First-principles data

An O atom (bonded to 2 In, 1 Ga and 1 Zn; 3.53 Å from the defect) at interstitial H (charge -1; as H on metal; nearest metals Zn at 1.6 Å, Zn at 1.7 Å, In at 3.2 Å, In at 3.4 Å and Zn at 3.4 Å) in a-InGaZnO4 (low density, 5.53 g/cc) was studied in r2SCAN (remark: not checked against measurements; a learned potential made the glass; usually not the lowest form at this charge; without the cell's charged background, about 0.2 eV higher per unit of positive charge; with the core hole its sign may differ), where its initial-state O 1s core-level shift (CLS) from the mean O binding energy in the defect-free film equals 0.16 eV and its initial-state oxygen 1s core-electron binding energy minus that of the same atom without the defect equals -0.02 eV.